DFT results

Formula & Symmetry & System & Method & Remark & Result \\
\hline
orthorhombic Y2Ni3(110) surface & Cmce & d_slab = 8.8 Å & HSE12s & - & workfunction 3.3 eV \\
Y5Rh2Sn & Fmmm & neutral Y vacancy (site 2 of 3), 32-atom cell, from the pure elements & PET-OMAD-S (machine-learned potential) & - & defect formation enthalpy ΔHf 2.3 eV \\
monoclinic Ba2Zn2PAsO(010) surface & Cm & d_slab = 6.1 Å & HSE06 & - & theoretical bandgap 1.4 eV \\
monoclinic Ag2CdSnS4 & Pm & P on the S site (P_{S}) (site 2 of 4), substituted fraction x = 1/16 & BLYP+D3(BJ) & - & theoretical E_gap (HOMO-LUMO) 0.000 eV \\
monoclinic Ca2AgAu3Ge2S4Se4 & P2 & - & TM & doubtful: it includes the strain energy of another functional's geometry & mixing enthalpy with respect to C2 CaAu2GeS2Se2 and C2 CaAg2GeS2Se2 7.643 meV atom⁻¹ \\
tetragonal Cu4MnSe4 & I-42m & - & optPBE-vdW & - & theoretical bandgap 0.0 eV \\
cubic VRuRhZn(110) surface & F-43m & d_slab = 6.3 Å & PBEsol & - & average DOS within approximately ±0.2 eV of the Fermi level 0.884 states/eV per atom \\
trigonal IrNi3Se8 & P-3m1 & sheet, 1-layer-thick film & PBEsol+DMFT & - & largest screened d-shell local moment in the paramagnetic phase 0.032 Bohr magnetons; largest instantaneous d-shell magnetic moment 1.086 Bohr magnetons; quasiparticle mass enhancement 1.022 \\